First-principles data

According to PBEsol, MnIr2Sn in Fm-3m (remark: doubtful: the cell is unstable against strain in DFT) has an elastic stiffness constant C$_{11}$ of 177.4 GPa, an elastic stiffness constant C$_{12}$ of 254.3 GPa and an elastic stiffness constant C$_{44}$ of 117.2 GPa.
At the HSE06 level, ordered Pb$_{2}$HgSe$_{2.5}$Te$_{0.5}$ in #164 shows an elastic stiffness constant C$_{11}$ of 70.73 GPa, an elastic stiffness constant C$_{12}$ of 50.88 GPa, an elastic stiffness constant C$_{13}$ of 40.63 GPa, an elastic stiffness constant C$_{33}$ of 78.06 GPa and an elastic stiffness constant C$_{44}$ of 6.73 GPa.
According to PET-OMat-S (machine-learned potential), Ni2CoSn in F-43m has an elastic stiffness constant C$_{11}$ of 145.1 GPa, an elastic stiffness constant C$_{12}$ of 164.2 GPa and an elastic stiffness constant C$_{44}$ of 101.4 GPa.
At the SevenNet-l3i5 (machine-learned potential) level, Ba2ZnO3 in P-3m1 (remark: doubtful: the cell is unstable against strain in DFT) shows an elastic stiffness constant C$_{11}$ of 1.93 GPa, an elastic stiffness constant C$_{12}$ of 164.6 GPa, an elastic stiffness constant C$_{13}$ of 52.77 GPa, an elastic stiffness constant C$_{33}$ of 133.3 GPa and an elastic stiffness constant C$_{44}$ of 18.78 GPa.